Calculated properties

## monoclinic C12H12NO2P (#4)
r²SCAN+rVV10 results
minimum hydrogen–oxygen bond distance d_min: 0.98 Å
minimum hydrogen–nitrogen bond distance d_min: 1.03 Å
minimum carbon–hydrogen bond distance d_min: 1.08 Å
distance between nearest carbon atoms: 1.39 Å
minimum phosphorus–oxygen bond distance d_min: 1.50 Å

## orthorhombic Rb2VBr6 (#71)
r²SCAN+U+rVV10 results
effective density of states in the valence band at 300 K: 1.2e+20 cm⁻³
ΔE to next VB (same spin): 0.00 eV
magnitude of the VBM offset between spin channels: 0.02 eV

## rhombohedral CuSiAsS (#160)
DFT-HSE06 results
calculated bandgap: 1.00 eV

## trigonal CsPrCr2O8 (#164)
DFT-HSE06 results
remark: 4f levels left out
calculated minimum direct band gap: 4.10 eV

## Sr2Ag2BiAs (P-6m2)
r²SCAN+rVV10 results
N_4d(E_F) of Sr in states/(eV·Sr atom): 0.005
N_4d(E_F) of Ag in states/(eV·Ag atom): 0.004
N_6s(E_F) of Bi in states/(eV·Bi atom): 0.00
N_6p(E_F) of Bi in states/(eV·Bi atom): 0.035
N_4s(E_F) of As in states/(eV·As atom): 0.008
N_4p(E_F) of As in states/(eV·As atom): 0.016

## monoclinic Ca3UNp2N6 (#12)
DFT-r2SCAN results
magnitude of the U spin magnetic moment with spin-orbit coupling: 1.02 μB
magnitude of the Np spin magnetic moment with spin-orbit coupling: 2.72 μB
net spin magnetisation including spin-orbit coupling: 7.64 μB per formula unit

## Cu2PS3 (Imm2)
DFT-r2SCAN results
average interband dielectric loss factor ε″ over the 800–2500 nm band: 4.5

## triclinic C20H26MnN4O12S2 (#2)
r²SCAN+rVV10 results
mean atomic volume: 9.0 Å³ per atom

## tetragonal C8H16Cu4I4S4 (#85)
r²SCAN+rVV10 results
bulk-to-shear modulus ratio: 1.56
v_l: 2.86 km/s
transverse speed of sound: 1.68 km/s
Debye velocity: 1.87 km/s
θ_D: 231 K
minimum lattice thermal conductivity: 0.60 W/(m K)

## orthorhombic BaEuMgAs2 (#36)
r²SCAN+rVV10 results
avg. Bader vol. (Ba): 30.2 Å3
avg. Bader vol. (Eu): 21.3 Å3
avg. Bader vol. (Mg): 7.3 Å3
avg. Bader vol. (As): 43.1 Å3

## trigonal LaAl2Ge2 (#164)
DFT-r2SCAN results
minimum aluminum–germanium bond distance d_min: 2.56 Å
minimum lanthanum–germanium bond distance d_min: 3.14 Å

## tetragonal La2TaPt4Ge3 (#115)
DFT-r2SCAN results
ρλ figure of merit along the worst transport axis: 26.4 ×10⁻¹⁶ Ω m²